When Mg4AsBr3Cl2 (space group P-62m) is calculated with HSE (remark: doubtful: it includes the strain energy of another functional's geometry), the energy of mixing from Mg4AsCl5 and Mg4AsBr5 in the P-62m structure is -2.276 meV/atom.
When Mg4AsBrCl4 (space group Amm2) is calculated with HSE (remark: doubtful: it includes the strain energy of another functional's geometry), the energy of mixing from Mg4AsCl5 and Mg4AsBr5 in the P-62m structure is 1.906 meV/atom.